First-principles data

formula	case	method	remark	result
monoclinic HfO$_2$	nearest-neighbor Si$_\text{Hf}$–Sr$_\text{Hf}$ pair, charge state -2, C1 symmetry	PBEsol at r2SCAN's lattice	-	mean Si–O distance (defect Si to 3 O neighbours) 1.659 Å
CF$_3$CH$_2$OH on clean Cu(111)	adsorbed without dissociation, 1.14/nm²	r2SCAN+rVV10	this method missed its lab check	binding energy to the surface (negative if bound) -0.50 eV
C in place of one Ni atom 3.8 Å below the Si-terminated NiSi2(111) surface	C relaxes off the site	r2SCAN+rVV10 on rescaled rev-vdW-DF2 geometries	the same calculation in rev-vdW-DF2 missed its lab check on pure metals; a whole plane shifted sideways, so it may depend on the slab's size	substitutional incorporation energy of C from CH$_4$ gas, with 2 H$_2$ released and the displaced Ni placed in ferromagnetic solid Ni 5.82 eV
Sn(NMe2)4 adsorbed on bare Pt(111)	coverage 0.94 per nm², intact	vdW-DF2	partly dissociated, with a bond stretched by over 18%	shortest N_ads–Pt_surf bond distance 2.16 Å
free-standing monolayer WS2 (2H) under 2% biaxial tension	-	dielectric-dependent range-separated hybrid r2SCAN	such values missed their lab check	valence band edge position relative to vacuum -6.32 eV
the gas-phase dissociation Nb(NMe2) → Nb + NMe2	-	r2SCAN-D4//ωB97X-D3(BJ)	not checked against measurements	bond strength (BDE, 0 K) 3.34 eV
interstitial O near the interface of amorphous SiO2 on amorphous InGaZnO4	3.0 Å into the amorphous InGaZnO4 from interface 2, bonded to 1 In + 1 O at charge +1, bonded to 3 In at charge -2	DFT-r2SCAN	one site in one model; a metastable level in HSE06; the glass itself may hold the carrier; not converged with the cell's size; its depth differs with its charge; the same calculation in HSE06 missed its lab check	thermodynamic charge-state transition energy (-1/-2) measured from the valence band top of amorphous InGaZnO$_4$ 0.64 eV
an interstitial N2 molecule in amorphous In-Zn oxide (In:Zn = 1:5)	mean over sites beside voids, Fermi level at the conduction band minimum, against N2 gas	HISS	a learned potential made the glass; not checked against measurements; without dispersion	E$_f$ (q = 0) 1.76 eV